| crystal | system | theory | remark | s-like net spin within the atom's PAW radius [electrons] | p-projected spin density integrated over the atomic PAW sphere [electrons] |
|---|---|---|---|---|---|
| a-InGaZnO4 at a low density of 4.75 g/cm³ | O atom (neighbours Ga at 1.84 Å (which has 3 O), Ga at 1.85 Å (4 O), Ga at 1.95 Å (4 O); 2.67 Å from the defect) at an O vacancy (charge +1; the missing O was bonded to 2 In and 1 Ga; nearest metals In at 1.6 Å, Ga at 1.9 Å, Zn at 2.5 Å, In at 2.8 Å and Ga at 3.0 Å) | r2SCAN | a learned potential made the glass; this form is never the stable one in HSE06 | 0.003 | 0.051 |